{"formula": "tetragonal Ta2W2VC5", "sg": "I4/mmm", "xc": "r2SCAN+D3(BJ)-ATM", "DOS within ~0.4 eV of EF [states/eV per atom]": 0.461}